First-principles data

Within PBEsol ΔSCF on r2SCAN+rVV10 geometries, a surface In atom (bonded to 4 O, and to Cl of the adsorbate; 1.2 Å below the adsorbate-free surface's top heavy atom) beside intact adsorbed HfCl4 on bare amorphous InGaZnO4 (coverage 0.86 per nm²) (remark: its lab check passed, but had no case like this; one small patch, and a learned potential made the glass) is found to have an In 3d5/2 binding energy shift relative to the substrate peak of 0.30 eV.
Within PBEsol ΔSCF on r2SCAN+rVV10 geometries, an In atom (bonded to 3 C, and to N of the surface) of intact adsorbed InMe3 on β-Si₃N₄(0001) surface with 6.0 NH₂ and 6.0 NH groups per nm² (coverage 0.67 per nm²) (remark: not checked against measurements) is found to have a XPS chemical shift of In 3d5/2 referenced to In bound to 3 C in gaseous In(CH3)3 of -2.86 eV.
Within PBEsol ΔSCF on r2SCAN+rVV10 geometries, a surface In atom (bonded to 5 O; 1.5 Å below the adsorbate-free surface's top heavy atom) beside the adsorbed product of the step O-H* + HfCl4 → O-HfCl3* + HCl on hydroxylated bixbyite In2O3(111), with 3.4 bridging OH per nm² (coverage 0.56 per nm²) (remark: its lab check passed, but had no case like this; the product may have lower forms) is found to have an In 3d5/2 binding energy shift relative to the substrate peak of 0.48 eV.